First-principles data

- BaSrSc4O8 (F-43m): hybrid DFT (HSE06) ΔH$_f$ -3.45 eV per atom
- FePd$_3$Ni$_4$ (I4/mmm, No. 139): WC magnetic moment 0.82 μB per atom
- RbKInSb (P-6m2): revTPSS (remark: doubtful: it includes the strain energy of another functional's geometry) ΔH$_f$ -0.19 eV per atom
- TiMnPtAl (F$\bar{4}$3m, No. 216): RPA@PBEsol (remark: doubtful: it includes the strain energy of another functional's geometry) ΔH$_f$ -0.75 eV per atom
- Hf$_8$NiPd (P4/mmm, No. 123): DFT (r2SCAN) N(E) within ~0.2 eV of E$_F$ 0.894 states/eV per atom
- KCN (potassium cyanide) (Cc, No. 9), P = 0.5 GPa: HSE06+BSE binding energy E$_{bind}$ of the lowest momentum-direct exciton 2.986 eV, spectral position of the lowest-energy bright exciton 4.012 eV, real part of the complex refractive index at 589 nm with excitonic effects 1.586 [observed: KCN (Fm-3m) at ambient pressure: refractive index 1.41 (single crystal, at 589 nm, 298 K)]
- ZrTi2C (Cmmm): RPA@r2SCAN ΔH$_f$ -0.45 eV per atom
- ZrSc$_2$Pt$_3$Hg$_3$ (Amm2, No. 38), fixed ZrSc$_2$Pt$_3$Zn$_3$ cell: hybrid DFT (HSE06) computed energy band gap 0.00 eV
- Pd9NiAg2 (P4/mmm): WC (remark: doubtful: the k-mesh, or the interpolation on it, may be too coarse) magnetic moment 0.13 μB per atom
- In$_3$Ag$_2$Co$_2$Sb$_3$ (P3m1, No. 156), -3.6% uniaxial deformation along [1$\bar{1}$00], cell otherwise fixed: MS-PBEl computed energy band gap 0.00 eV
- K$_2$AuCuSe$_2$ (C2/m, No. 12), (010) plane strained biaxially by -1.5%: hybrid DFT (HSE06) largest K–ligand distance in the first coordination shell 3.637 angstrom, ε$_⊥$ (normal to the (010) plane) 0.999 %
- Zr$_4$TiMg$_5$ (P4/mmm, No. 123): r2SCAN+rVV10 computed energy band gap 0.00 eV
- Ru$_5$Pt$_4$ (I4/mmm, No. 139), uniaxially strained by +3% along [110]: hybrid DFT (HSE06) N(E) within ~0.2 eV of E$_F$ 0.575 states/eV per atom, energy relative to the unstrained structure 15.51 meV per atom, stress along the uniaxial loading direction (positive for tension) 11.77 GPa
- Be$_8$HfTa$_3$ (Fmmm, No. 69): r2SCAN-L computed energy band gap 0.00 eV
- CaCoNiSn$_2$ (I$\bar{4}$m2, No. 119): DFT (LDA) lowest ω$_{opt}$(Γ) (< 0 if imaginary) 56.46 cm^-1
- LaRu2Ge (Cmcm): BLYP (remark: doubtful: it includes the strain energy of another functional's geometry) ΔH$_f$ -0.40 eV per atom